DFT results

| crystal | symmetry | case | functional | ionisation energy [eV] |
|---|---|---|---|---|
| AgInSe$_{2}$ (11$\bar{2}$0) | P3m1, No. 156 | 6.4 Å thick layer | LDA | 5.45 |